First-principles data

## AlIn5P6 (#115)
GGA-PBEsol results
remark: doubtful
relative permittivity ε_r (electronic contribution, averaged over directions): 10.69
κ_l,avg (300 K): 28.57 W m-1 K-1
lattice thermal conductivity perpendicular to the c axis at 300 K: 32.38 W m-1 K-1
κ_L,c(300 K): 20.96 W m-1 K-1
average κ_L at 300 K (isotopically pure): 28.69 W m-1 K-1
direction-averaged n(0): 3.270